Simulation summary

- Hf3Fe2Cu (P4/mmm), (110) surface, 6.6 Å film: PBEsol calculated bandgap 0.00 eV
- Zr8CN2 (#12), (0 0 1) facet, 4.9 Å thin film: SOGGA DOS within ~0.2 eV of EF 1.171 states/eV per atom
- TiHfS4 (#11), neutral S vacancy (V_S) (next to 2 Hf and 1 Ti), supercell of 36 atoms: rVV10 (remark: doubtful: the moment doesn't fit the electron count, so bands are partly filled on this k-mesh) net spin magnetisation per cell 1.78 μB, maximum spin magnetic moment on a single atom 0.265 μB
- W6V5Ti (#71), (0 0 1) facet, 6.5 Å thin film: PBEsol surface energy σ 3.24 J/m2
- 4H-ZnS (P63mc), I substituting for S (site 2 of 2), 1 in 16: r²SCAN length of lattice vector a 3.842 angstrom, c-axis length 12.65 angstrom
- wolframite-type MoZnO4, (1 1 0) facet, 3.6 Å thin film: HSE06 calculated bandgap 4.90 eV [measured: bulk MoZnO4 (wolframite, P2/c): band gap = 3.22 eV]
- AuCa2Sr (#99), neutral Sr-on-Ca antisite (Sr_Ca) (next to 4 Au, 8 Ca and 1 Sr), supercell of 32 atoms: rMS-RPBEl DOS within ~0.4 eV of EF 0.830 states/eV per atom
- α-CuI2O6, Au incorporated on the Cu sublattice (Au_Cu), 1/4 substitution: r²SCAN length of lattice vector a 5.723 angstrom, unit-cell parameter b 5.072 angstrom, c-axis length 9.466 angstrom, avg. dopant–NN distance (4 neighbors) 2.131 angstrom, relative change in mean atomic volume 2.974 %
- Ge3Si (#122), (1 1 0) facet, hydrogen-terminated film, 4.0 Å thick: r²SCAN E_vac − E_CBM 2.70 eV
- HfFePtAl (F-43m), (110) surface, 10.9 Å film: HSE06 DOS within ~0.2 eV of EF 0.192 states/eV per atom, spin polarization near the Fermi level 39.89 %, maximum spin magnetic moment on a single atom 2.791 μB
- W3Ta2 (#166), neutral W vacancy (V_W) (next to 4 Ta and 4 W), Ta-rich environment, 35 atoms per supercell: HSE06 (remark: doubtful: it includes the strain energy of another functional's geometry) formation energy 4.46 eV
- AuPdSb2, slab cut parallel to the (10-10) plane, roughly 15 Å in thickness, outermost Sb sites occupied by Bi: HSE06 DOS within ~0.2 eV of EF 0.361 states/eV per atom
- SnPd9Hf2 (#123), Au incorporated on the Pd sublattice (Au_Pd) (site 1 of 4), 1/18 substitution: r²SCAN DOS within ~0.4 eV of EF 0.241 states/eV per atom
- La3SeO3 (#148): r²SCAN volume per atom 21.9 Å3/atom
- SnW3S4Se4 (#6), P incorporated on the S sublattice (P_S) (site 1 of 4), 1/8 substitution: rev-vdW-DF2 DOS within ~0.4 eV of EF 0.323 states/eV per atom
- Ir2NbYSb2 (#31), (0 1 0) facet, 9.0 Å thin film: LDA ionization potential 3.33 eV